[rev-vdW-DF2] Nb₃Se₂ in I4/mmm, No. 139: formation energy = -0.62 eV per atom
[PBEsol+DMFT] MnNi₂As in P4/mmm, No. 123, (001) biaxial strain, ε_∥ = -2.4%, ε_⊥ = 0: largest long-lived d-shell local moment in the paramagnetic state = 2.594 μ_B, highest instantaneous on-site magnetic moment of the d electrons = 2.990 μ_B
[MACE-MPA-0 (machine-learned potential)] Cu₄Al₃Sn₃ in P3m1, No. 156: elastic modulus C44 = 32.52 GPa, Poisson's ratio ν_H in the Hill approximation = 0.340, polycrystalline longitudinal sound velocity = 4.208 km s⁻¹, v_t (polycrystal) = 2.071 km s⁻¹, Debye temperature derived from elastic moduli = 261.6 K
[CAM-B3LYP] C2H4FNS in P-1, at 2 GPa: calculated bandgap energy = 7.00 eV
[DFT-LDA] Fe₆ZnSi in R-3m, No. 166 (remark: doubtful: the result may owe much to the strain of another method's geometry): average DOS within approximately ±0.2 eV of the Fermi level = 0.905 states/eV per atom, spin polarization near the Fermi level = -41.04 %
[HSE06 hybrid DFT] Co3Rh5 in P4/mmm (remark: doubtful: it includes the strain energy of another functional's geometry): formation energy = -0.13 eV per atom
[GGA-PBEsol] Ti₈Mn₃Ag in P4/mmm, No. 123: formation energy = -0.15 eV per atom
[HSEsol] Ce₂Ru₂Al₂C in C2/m, No. 12, uniaxially strained by -1.5% along [100]: average DOS within approximately ±0.2 eV of the Fermi level = 0.456 states/eV per atom, spin polarization near the Fermi level = 0.15 %, largest single-site spin moment (m_max) = 0.940 μ_B
[HSE12] InGaAsSb in P4/mmm, No. 123: atomic volume = 23.3 A^3/atom
[HISS] Co₂PtCu in P4mm, No. 99, same cell size and shape as Co₂NiCu: net magnetic moment μ = 0.98 μB per atom
[PET-OMAD-S (machine-learned potential)] BeHgZn₃Te₅ in Imm2, No. 44: formation energy = -0.32 eV per atom
[PBEsol+DMFT] Ta4Mo in R-3m: calculated bandgap energy = 0.00 eV